At the mBJ level, MgRh$_{2}$O$_{4}$ (I4$_{1}$/amd) shows a calculated widest gap near the Fermi level of 2.669 eV and a calculated gap between filled and empty levels of 2.669 eV.
According to DFT (LDA), a two-dimensional crystal of CdGeBr$_{6}$ (R3) (1 layer) has an ionization energy of 6.84 eV.
According to DFT-PBEsol, a TaRu$_{2}$Al(110) slab (P4/mmm) (4.4 Å film) has a calculated band gap of 0.00 eV.
At the PET-MAD-S 1.6 (machine-learned potential) level, a PbCl2-type strontium fluoride(001) slab (11.1 Å film) shows a surface energy of 0.64 J/m². In experiments on SrF2 (fluorite, Fm-3m), the surface energy is 0.356 J/m² (controlled cleavage).
According to DFT-PBE, a neutral gallium vacancy in GaAlP$_{2}$ (P3m1) (36-atom cell, from the pure elements) has a formation energy of 4.38 eV.
At the DFT-r2SCAN level, a HfTiSi$_{2}$(100) slab (Pmn2$_{1}$) (5.5 Å film) shows a work function of 3.96 eV.
At the DFT-PBEsol level, SnSi$_{3}$GeC$_{3}$ (Cm) shows a formation energy of 0.36 eV per atom.
According to DFT-PBE, BaSrTiNbO$_{6}$ (Pmmm) has a mean distance from Ba to its 12 nearest neighbours of 2.873 Å.
At the DFT-PBEsol level, a neutral zinc antisite on the aluminum site in zinc aluminate spinel (Fd$\bar{3}$m) (28-atom cell) shows a mean outward shift of the defect site's first shell of neighbours of 0.107 Å and a largest shift of a host atom of 0.124 Å.
According to revTPSS, a neutral N-on-C antisite in Hf4C3N (Pm-3m) (32-atom cell, from the pure elements) (remark: doubtful: it includes the strain energy of another functional's geometry) has a formation energy of -1.65 eV.
According to MACE-MPA-0 (machine-learned potential), CoSe (cobalt(II) selenide) (P4/nmm) (remark: doubtful: it includes the strain energy of another functional's geometry) has a formation energy of -0.23 eV per atom. In the lab, CoSe (P63/mmc) shows a formation enthalpy of -14.6 kcal/mol (298 K).
According to DFT-PBE, a sulfur atom occupying a phosphorus lattice site in MoP (molybdenum phosphide) (P3m1) (under -0.8% of biaxial strain in the (0001) plane, 1 in 18) has a lattice constant a of 3.215 Å, a lattice constant c of 3.208 Å, a mean distance from the doped site to its 6 nearest neighbours of 2.451 Å and a change in volume per atom of -0.093 %.
According to r2SCAN+SOC, HfZrCN (R3m) has a density of states within about 0.4 eV of the Fermi level of 0.226 states/eV per atom.
According to PBEsol0, GeBiSb3Te7 (P3m1) has a calculated widest gap near the Fermi level of 1.231 eV and a calculated gap between filled and empty levels of 1.231 eV.
At the DFT-PBEsol level, Cs$_{4}$HfZrBr$_{12}$ (R$\bar{3}$m) shows a density of 4.650 g/cm³, a mean distance to the nearest neighbour of 2.878 Å, a lattice constant a of 7.633 Å, a lattice constant c of 37.37 Å and a mean distance from Br to its nearest neighbour of 2.611 Å.
At the DFT-PBE level, a neutral aluminum vacancy (site 1 of 6) in Al$_{6}$N$_{5}$P (P3m1) (36-atom cell) (remark: doubtful) shows a density of states within about 0.4 eV of the Fermi level of 0.160 states/eV per atom.